With HSE06, we obtain for Ga on Al's site next to a vacancy of Al in wurtzite AlN (space group P63mc) (charge 0, spin 3/2, about Cs symmetry, nucleus: Al with 4 N at 1.86 to 1.89 Å, 1.86 Å from the atom with the most spin, mean of 2 alike, the lower in isotropic coupling's size of 2 such) (remark: the isotropic part lacks core polarization) a smallest-magnitude principal value of the ²⁷Al hyperfine tensor of -7.23 MHz, a ²⁷Al principal hyperfine constant A_ii (middle in magnitude) of -8.35 MHz and a largest-magnitude principal value of the ²⁷Al hyperfine tensor of -8.45 MHz.

Calculations on Tc on Al's site in alpha-Al2O3 (space group R-3c) (charge -1, spin 1/2, about C3 symmetry, nucleus: Al with 6 O at 1.81 to 1.99 Å, 3.52 Å from the atom with the most spin, mean of 3 alike) with HSE06 (remark: the isotropic part lacks core polarization) yield a smallest-magnitude principal value of the ²⁷Al hyperfine tensor of -0.83 MHz, a ²⁷Al principal hyperfine constant A_ii (middle in magnitude) of -1.91 MHz and a largest-magnitude principal value of the ²⁷Al hyperfine tensor of -2.10 MHz.